First-principles data

Calculations on a substitutional Sb impurity at the Fe site (Sb_Fe) in Fe2O3 in R-3c (site fraction 1/16) with mBEEF yield a density of states within about 0.4 eV of the Fermi level of 0.351 states/eV per atom, a spin polarisation near the Fermi level of -98.13 %, a net spin moment of the cell of 73 μB and a largest spin moment on one atom of 4.152 μB.

With vdW-DF2, we obtain for Y substituting for Th in ThOs2 in Fd-3m (12.5% Y) a density of states within about 0.4 eV of the Fermi level of 1.093 states/eV per atom.

With MS1, we obtain for a neutral Ar interstitial in Rh2CoAl4 in P4/mmm (28-atom cell) a density of states within about 0.4 eV of the Fermi level of 0.330 states/eV per atom.

With r2SCAN+SOC, we obtain for a neutral missing Au atom (V_Au) in TiAuAl2 in P4/mmm (32-atom supercell) a density of states within about 0.4 eV of the Fermi level of 0.507 states/eV per atom.

With AM05, we obtain for VMo4Sn in Cmmm a density of states within about 0.4 eV of the Fermi level of 0.934 states/eV per atom.

Calculations on NbV3Mo2Si4 in Amm2 with HSE yield a density of states within about 0.4 eV of the Fermi level of 0.488 states/eV per atom and an energy of mixing from Nb2MoSi2 and V2MoSi2 in the P4/mbm structure of 19.78 meV/atom.

With LDA, we obtain for a neutral missing Ni atom (V_Ni) in BaIrNiAs2 in I-4m2 (25-atom supercell) a density of states within about 0.4 eV of the Fermi level of 0.785 states/eV per atom.

With SOGGA, we obtain for a neutral O interstitial in Y3Zn4Ga4 in C2/m (33-atom cell) a density of states within about 0.4 eV of the Fermi level of 0.266 states/eV per atom.

Calculations on Ti4TaRu3Cu2 in Cm with r²SCAN yield a density of states within about 0.4 eV of the Fermi level of 0.618 states/eV per atom.

Calculations on a neutral missing Ag atom (V_Ag) (site 3 of 3) in Ag6Zn6Sn in C2/m (26-atom supercell) with HSE yield a density of states within about 0.4 eV of the Fermi level of 0.233 states/eV per atom.

With r2SCAN+D3(BJ)-ATM, we obtain for Mg4Pt5Cu in P4/mmm (remark: doubtful) a density of states within about 0.4 eV of the Fermi level of 0.254 states/eV per atom.

Calculations on a neutral missing Al atom (V_Al) (site 5 of 5) in Ti3TaCoAl5 in P4mm (40-atom supercell) with r2SCAN+SOC yield a density of states within about 0.4 eV of the Fermi level of 0.707 states/eV per atom.

Calculations on SrHfP2 in R3m with HISS yield a density of states within about 0.4 eV of the Fermi level of 0.047 states/eV per atom.

With GGA-PBEsol, we obtain for a neutral missing Bi atom (V_Bi) in Rh6B2Sn3Bi2 in P-62m (26-atom supercell) a density of states within about 0.4 eV of the Fermi level of 0.392 states/eV per atom.

With LDA, we obtain for TaMoSiC3 in P3m1 a density of states within about 0.4 eV of the Fermi level of 0.499 states/eV per atom.

Calculations on a substitutional Ta impurity at the Hf site (Ta_Hf) in HfPtGa6 in R-3m (dopant: Ta, 25%) with GGA-PBEsol yield a density of states within about 0.4 eV of the Fermi level of 0.290 states/eV per atom.

With LDA, we obtain for a substitutional Au impurity at the Ru site (Au_Ru) (site 3 of 5) in Ru9Ir in P-6m2 (dopant: Au, 11.1%) (remark: doubtful: the average over energy may be far from the value at the Fermi level itself, and can even change the other way) a density of states within about 0.4 eV of the Fermi level of 0.851 states/eV per atom.

Calculations on a substitutional Ta impurity at the Sc site (Ta_Sc) in Sc2Fe3Al in P63/mmc (site fraction 1/12) with GGA-PBEsol yield a density of states within about 0.4 eV of the Fermi level of 0.874 states/eV per atom, a spin polarisation near the Fermi level of -9.36 %, a net spin moment of the cell of 19.33 μB and a largest spin moment on one atom of 1.452 μB.

Calculations on a substitutional Ta impurity at the Zr site (Ta_Zr) in ZrTi4Co in P4/mmm (site fraction 1/4) with HSE yield a density of states within about 0.4 eV of the Fermi level of 0.792 states/eV per atom, a spin polarisation near the Fermi level of 5.85 %, a net spin moment of the cell of 1.318 μB and a largest spin moment on one atom of 1.632 μB.

With HSE, we obtain for SnCd3TeSe3 in Fmm2 a density of states within about 0.4 eV of the Fermi level of 0.111 states/eV per atom.

With HSE, we obtain for SrHf14Si9 in C2/m (middle impurity pair) a density of states within about 0.4 eV of the Fermi level of 0.399 states/eV per atom.

Calculations on a substitutional Ir impurity at the Co site (Ir_Co) (16-fold site) in FeCo2 in R3m (site fraction 1/16) with r²SCAN yield a density of states within about 0.4 eV of the Fermi level of 0.768 states/eV per atom, a spin polarisation near the Fermi level of -65.28 %, a net spin moment of the cell of 50.91 μB and a largest spin moment on one atom of 3.155 μB.

With r2SCAN+rVV10, we obtain for ScIn in P4/mmm a density of states within about 0.4 eV of the Fermi level of 0.794 states/eV per atom.

With r²SCAN, we obtain for Zr5Sb3 in P63/mcm a density of states within about 0.4 eV of the Fermi level of 0.804 states/eV per atom.